Calculated properties

- Y20CoSi11 [Amm2]: r²SCAN E_form -0.70 eV/atom